## ScRuIrSn [F-43m]
r2SCAN meta-GGA results
enthalpy of formation: -0.72 eV per atom

## Ag<sub>5</sub>GdBa<sub>2</sub>Se<sub>6</sub> [C2/m, No. 12]
r2SCAN+rVV10 results
enthalpy of formation: -1.18 eV per atom

## Fe<sub>2</sub>Zr<sub>3</sub>Ge<sub>4</sub> [C2/m, No. 12]
r2SCAN meta-GGA results
enthalpy of formation: -0.55 eV per atom

## Ca6N2Te3 [I4/mmm]
r2SCAN+rVV10 results
enthalpy of formation: -1.52 eV per atom

## Re<sub>2</sub>CrSr<sub>4</sub>O<sub>12</sub> [R-3m, No. 166]
r2SCAN+U results
enthalpy of formation: -2.67 eV per atom

## AgSO<sub>3</sub>F [C2/m, No. 12]
r2SCAN+rVV10 results
enthalpy of formation: -1.30 eV per atom

## YLi<sub>3</sub>Br<sub>6</sub> [C2, No. 5]
r2SCAN+rVV10 results
enthalpy of formation: -1.89 eV per atom

## AuCu<sub>4</sub>La<sub>2</sub>Ge<sub>3</sub> [P-4m2, No. 115]
r2SCAN meta-GGA results
enthalpy of formation: -0.54 eV per atom

## Fe<sub>4</sub>B<sub>3</sub> [Pnma, No. 62]
r2SCAN meta-GGA results
enthalpy of formation: -0.24 eV per atom

## Hg<sub>2</sub>Cs<sub>2</sub>GeI<sub>4</sub> [I4/mmm, No. 139]
r2SCAN+rVV10 results
enthalpy of formation: -0.89 eV per atom

## AlRh<sub>2</sub>Si [Cmcm, No. 63]
r2SCAN meta-GGA results
enthalpy of formation: -0.91 eV per atom

## Mn<sub>2</sub>K<sub>3</sub>S<sub>4</sub> [C2/c, No. 15]
r2SCAN+rVV10 results
enthalpy of formation: -1.26 eV per atom

## InRhY<sub>4</sub> [F-43m, No. 216]
r2SCAN meta-GGA results
enthalpy of formation: -0.61 eV per atom

## Np<sub>3</sub>CrTl<sub>3</sub>Se<sub>8</sub> [R-3m, No. 166]
r2SCAN+rVV10 results
enthalpy of formation: -1.20 eV per atom

## Mn<sub>3</sub>LaSr<sub>2</sub>O<sub>9</sub> [C2/c, No. 15]
r2SCAN+U results
enthalpy of formation: -2.71 eV per atom

## PtPd<sub>9</sub>Sc<sub>2</sub> [P4/mmm, No. 123]
r2SCAN meta-GGA results
enthalpy of formation: -0.59 eV per atom